DFT results

nickel aluminum arsenide Ni5AlAs2 (Immm, orthorhombic); r2SCAN; 11 component of the elastic stiffness tensor in Voigt notation: 227 GPa; 12 component of the elastic stiffness tensor in Voigt notation: 129 GPa; 13 component of the elastic stiffness tensor in Voigt notation: 127 GPa; 22 component of the elastic stiffness tensor in Voigt notation: 260 GPa; 23 component of the elastic stiffness tensor in Voigt notation: 115 GPa; 33 component of the elastic stiffness tensor in Voigt notation: 321 GPa
Rb2In2B2P4O16(OH)2 (P-1, triclinic); r2SCAN; 44 component of the elastic stiffness tensor in Voigt notation: 37.4 GPa; 55 component of the elastic stiffness tensor in Voigt notation: 36.4 GPa; 66 component of the elastic stiffness tensor in Voigt notation: 45.3 GPa; 14 component of the elastic stiffness tensor in Voigt notation: -10.1 GPa; 15 component of the elastic stiffness tensor in Voigt notation: 2.1 GPa; 16 component of the elastic stiffness tensor in Voigt notation: -0.2 GPa
orthorhombic MnCoSi (Pnma, orthorhombic); r2SCAN; 44 component of the elastic stiffness tensor in Voigt notation: 121 GPa; 55 component of the elastic stiffness tensor in Voigt notation: 99.4 GPa; 66 component of the elastic stiffness tensor in Voigt notation: 110 GPa
In2AlF6 (C2/m); r2SCAN; 11 component of the elastic stiffness tensor in Voigt notation: 143 GPa; 12 component of the elastic stiffness tensor in Voigt notation: -3.8 GPa; 13 component of the elastic stiffness tensor in Voigt notation: 41.0 GPa; 22 component of the elastic stiffness tensor in Voigt notation: 119 GPa; 23 component of the elastic stiffness tensor in Voigt notation: 43.4 GPa; 33 component of the elastic stiffness tensor in Voigt notation: 137 GPa
LaAg3S3 (R-3); r2SCAN; 15 component of the elastic stiffness tensor in Voigt notation: -4.1 GPa
intermetallic Ba2PdZnAl6 (R-3m, rhombohedral); r2SCAN; 11 component of the elastic stiffness tensor in Voigt notation: 126 GPa; 12 component of the elastic stiffness tensor in Voigt notation: 35.8 GPa; 13 component of the elastic stiffness tensor in Voigt notation: 27.5 GPa; 33 component of the elastic stiffness tensor in Voigt notation: 99.1 GPa; 44 component of the elastic stiffness tensor in Voigt notation: 24.7 GPa; 14 component of the elastic stiffness tensor in Voigt notation: -8.2 GPa
SrAlP (Pnma); r2SCAN; 44 component of the elastic stiffness tensor in Voigt notation: 36.9 GPa; 55 component of the elastic stiffness tensor in Voigt notation: 42.5 GPa; 66 component of the elastic stiffness tensor in Voigt notation: 42.7 GPa
Ag4CdGe2S7 (Cc, monoclinic); r2SCAN; 46 component of the elastic stiffness tensor in Voigt notation: 0.5 GPa
Tl(HF)2(AsF6)F2 (P21/c, monoclinic); r²SCAN+rVV10; 11 component of the elastic stiffness tensor in Voigt notation: 35.8 GPa; 12 component of the elastic stiffness tensor in Voigt notation: 25.3 GPa; 13 component of the elastic stiffness tensor in Voigt notation: 19.6 GPa; 22 component of the elastic stiffness tensor in Voigt notation: 24.8 GPa; 23 component of the elastic stiffness tensor in Voigt notation: 21.0 GPa; 33 component of the elastic stiffness tensor in Voigt notation: 57.1 GPa
intermetallic AgIn6Sn (P-1, triclinic); r2SCAN; 44 component of the elastic stiffness tensor in Voigt notation: 14.0 GPa; 55 component of the elastic stiffness tensor in Voigt notation: 2.9 GPa; 66 component of the elastic stiffness tensor in Voigt notation: 7.3 GPa; 14 component of the elastic stiffness tensor in Voigt notation: -0.9 GPa; 15 component of the elastic stiffness tensor in Voigt notation: 2.2 GPa; 16 component of the elastic stiffness tensor in Voigt notation: 2.2 GPa
ZnPt12O16 (Fm-3); r2SCAN; 11 component of the elastic stiffness tensor in Voigt notation: 349 GPa; 12 component of the elastic stiffness tensor in Voigt notation: 178 GPa; 44 component of the elastic stiffness tensor in Voigt notation: 56.3 GPa
C12H13BrO3 (P21, monoclinic); r²SCAN+rVV10; 46 component of the elastic stiffness tensor in Voigt notation: 3.5 GPa
HfPdSb (Pnma); r2SCAN; 44 component of the elastic stiffness tensor in Voigt notation: 48.6 GPa; 55 component of the elastic stiffness tensor in Voigt notation: 11.0 GPa; 66 component of the elastic stiffness tensor in Voigt notation: 20.2 GPa
Cu2Ag3Au3 (Immm); r2SCAN; 11 component of the elastic stiffness tensor in Voigt notation: 168 GPa; 12 component of the elastic stiffness tensor in Voigt notation: 107 GPa; 13 component of the elastic stiffness tensor in Voigt notation: 123 GPa; 22 component of the elastic stiffness tensor in Voigt notation: 169 GPa; 23 component of the elastic stiffness tensor in Voigt notation: 125 GPa; 33 component of the elastic stiffness tensor in Voigt notation: 143 GPa
intermetallic BaScGa (P4/nmm, tetragonal); r2SCAN; 11 component of the elastic stiffness tensor in Voigt notation: 72.8 GPa; 12 component of the elastic stiffness tensor in Voigt notation: 8.7 GPa; 13 component of the elastic stiffness tensor in Voigt notation: 24.6 GPa; 33 component of the elastic stiffness tensor in Voigt notation: 54.3 GPa; 44 component of the elastic stiffness tensor in Voigt notation: 13.7 GPa; 66 component of the elastic stiffness tensor in Voigt notation: 31.3 GPa
barium nickel scandium sulfide BaNiScS3 (P-1, triclinic); r2SCAN; 24 component of the elastic stiffness tensor in Voigt notation: 9.7 GPa; 25 component of the elastic stiffness tensor in Voigt notation: -1.0 GPa; 26 component of the elastic stiffness tensor in Voigt notation: -0.5 GPa; 34 component of the elastic stiffness tensor in Voigt notation: -2.1 GPa; 35 component of the elastic stiffness tensor in Voigt notation: 0.9 GPa; 36 component of the elastic stiffness tensor in Voigt notation: 0.6 GPa